Computed values

formula	space group	case	functional	remark	result
Ga7AlAs8	F-43m	Ta(Al) center, ordered compound, μ_i set to the pure elements	DFT-HSE06	a hybrid suits this metal reservoir poorly; not checked against measurements	formation energy with Fermi level in mid gap 2.70 eV; most stable charge with Fermi level in mid gap 0.00 e; formation energy with Fermi level at valence band top (charge +2) 1.92 eV; formation energy with Fermi level at valence band top (charge +1) 2.08 eV; formation energy with Fermi level at valence band top (charge 0) 2.70 eV
HfSiO4	I41/amd	Cu(i) center, chemical potentials referenced to the elemental phases	rev-vdW-DF2 with HSE06 band edges	a lower state may be missing; not checked against measurements	formation energy with Fermi level in mid gap 3.44 eV; most stable charge with Fermi level in mid gap 1 e
Mg3CdTe4	P-43m	Zn(i) center, ordered compound, μ_i set to the pure elements	r²SCAN+rVV10 with HSE06 band edges	a lower state may be missing; not checked against measurements	formation energy with Fermi level in mid gap 1.31 eV; most stable charge with Fermi level in mid gap 2 e
orthorhombic PbZrO3	-	Au(Pb) center, 4h lattice site, 8-fold coordinated by oxygen, mean distance 2.73 Å, best-case growth for forming this defect, gold chemical potential at 0 eV and lead at -1.39 eV with respect to their elemental values	r²SCAN with HSE06 band edges	not checked against measurements	formation energy with Fermi level in mid gap 1.63 eV
cubic BN	-	Pd(B) center, chemical potentials referenced to the elemental phases	rev-vdW-DF2 with HSE06 band edges	not converged with the cell's size; not checked against measurements	formation energy with Fermi level in mid gap 11.95 eV; most stable charge with Fermi level in mid gap 0.00 e
ZrSiO4	I41/amd	Pd(Si) center, optimal growth conditions for doping, Pd at -0.08 eV and Si at -7.11 eV on a chemical-potential scale where the pure elements are 0	r²SCAN with HSE06 band edges	not converged with the cell's size; not checked against measurements	formation energy with Fermi level in mid gap 3.40 eV
alpha-Bi2Te3	-	Zr(Bi) center, chemical potentials referenced to the elemental phases	rev-vdW-DF2 with HSE06 band edges	not checked against measurements	formation energy with Fermi level in mid gap -1.50 eV; most stable charge with Fermi level in mid gap 1 e
ferroelectric orthorhombic HfO2	-	Mn(i) center, chemical potentials referenced to the elemental phases	rev-vdW-DF2 with HSE06 band edges	a lower state may be missing; not checked against measurements	formation energy with Fermi level in mid gap 3.50 eV; most stable charge with Fermi level in mid gap 2 e
zinc-blende GaSb	F-43m	K(Ga) center, chemical potentials referenced to the elemental phases	r²SCAN+rVV10 with HSE06 band edges	an unsure finite-size correction; not converged with the cell's size; not checked against measurements	formation energy with Fermi level in mid gap 2.21 eV; most stable charge with Fermi level in mid gap -1 e
Ga3AlP4	P-43m	interstitial F, an ordered alloy, with the pure elements as reservoirs	DFT-HSE06	a lower state may be missing; not checked against measurements	formation energy with Fermi level in mid gap -2.17 eV; most stable charge with Fermi level in mid gap -1 e; formation energy with Fermi level at valence band top (charge +1) -2.03 eV; formation energy with Fermi level at valence band top (charge -1) -1.03 eV
Ge4SeS3	P-1	Sn(S) center, ordered alloy, Wyckoff site 2i with 3 Ge neighbors at an average distance of 2.43 Å, chemical potentials of the pure elements	r²SCAN+rVV10 with HSE06 band edges	not checked against measurements	formation energy with Fermi level in mid gap 2.47 eV; most stable charge with Fermi level in mid gap 0.00 e
zinc-blende GaP	-	Mn(i) center, chemical potentials referenced to the elemental phases	DFT-HSE06	a lower state may be missing; a hybrid suits this metal reservoir poorly; not checked against measurements	formation energy with Fermi level in mid gap 1.66 eV; most stable charge with Fermi level in mid gap 2 e; formation energy with Fermi level at valence band top (charge +2) -0.60 eV; formation energy with Fermi level at valence band top (charge +1) 0.66 eV; formation energy with Fermi level at valence band top (charge 0) 2.58 eV
sphalerite (ZnS)	-	Fe(i) center, chemical potentials referenced to the elemental phases	DFT-HSE06	a lower state may be missing; a hybrid suits this metal reservoir poorly; not checked against measurements	formation energy with Fermi level in mid gap 1.98 eV; most stable charge with Fermi level in mid gap 1 e; formation energy with Fermi level at valence band top (charge +2) -1.19 eV; formation energy with Fermi level at valence band top (charge +1) 0.29 eV; formation energy with Fermi level at valence band top (charge 0) 3.55 eV
zinc-blende BP	F-43m	vanadium (V, which isn't a vacancy) on B's site, with the pure elements as reservoirs	rev-vdW-DF2 with HSE06 band edges	not checked against measurements	formation energy with Fermi level in mid gap 3.72 eV; most stable charge with Fermi level in mid gap 0.00 e
Si2CN4	Aea2	In(C) center, chemical potentials referenced to the elemental phases	r²SCAN with HSE06 band edges	not converged with the cell's size; not checked against measurements	formation energy with Fermi level in mid gap 3.95 eV; most stable charge with Fermi level in mid gap -1 e
MgAl2O4 spinel	Fd-3m	Sb(Mg) center, chemical potentials referenced to the elemental phases	DFT-HSE06	not checked against measurements	formation energy with Fermi level in mid gap 6.84 eV; most stable charge with Fermi level in mid gap 1 e; formation energy with Fermi level at valence band top (charge +3) -1.89 eV; formation energy with Fermi level at valence band top (charge +2) 0.49 eV; formation energy with Fermi level at valence band top (charge +1) 3.25 eV; formation energy with Fermi level at valence band top (charge 0) 8.65 eV
zinc-blende CdS	F-43m	Ca on Cd's site, with the pure elements as reservoirs	rev-vdW-DF2 with HSE06 band edges	not checked against measurements	formation energy with Fermi level in mid gap -2.48 eV; most stable charge with Fermi level in mid gap 0.00 e
Al4Sb3As	P-43m	Cd(Al) center, ordered compound, μ_i set to the pure elements	r²SCAN+rVV10 with HSE06 band edges	not checked against measurements	formation energy with Fermi level in mid gap 0.78 eV; most stable charge with Fermi level in mid gap -1 e
Zn4SeS3	P-43m	K dopant on a Zn site, atomically ordered alloy, each species in equilibrium with its pure elemental phase	r²SCAN with HSE06 band edges	not converged with the cell's size; not checked against measurements	formation energy with Fermi level in mid gap 1.40 eV; most stable charge with Fermi level in mid gap -1 e
InAlP2	P-4m2	Pt(Al) center, optimal growth conditions for doping, Pt at -1.34 eV and Al at -0.98 eV on a chemical-potential scale where the pure elements are 0	r²SCAN with HSE06 band edges	not checked against measurements	formation energy with Fermi level in mid gap 2.40 eV
Aurivillius-phase SrBi2Ta2O9	Cmc21	B(Sr) center, chemical potentials referenced to the elemental phases	rev-vdW-DF2 with HSE06 band edges	not checked against measurements	formation energy with Fermi level in mid gap 2.85 eV; most stable charge with Fermi level in mid gap 1 e
ferroelectric LiNbO3	R3c	K on Nb's site, with the pure elements as reservoirs	rev-vdW-DF2 with HSE06 band edges	not converged with the cell's size; not checked against measurements	formation energy with Fermi level in mid gap 9.49 eV; most stable charge with Fermi level in mid gap -4 e
InAl3P4	P-43m	Bi on In's site, an ordered alloy, with the pure elements as reservoirs	r²SCAN with HSE06 band edges	not checked against measurements	formation energy with Fermi level in mid gap 2.37 eV; most stable charge with Fermi level in mid gap 1 e
MgZn3Se4	P-43m	Na(Zn) center, ordered compound, μ_i set to the pure elements	rev-vdW-DF2 with HSE06 band edges	not checked against measurements	formation energy with Fermi level in mid gap 0.45 eV; most stable charge with Fermi level in mid gap -1 e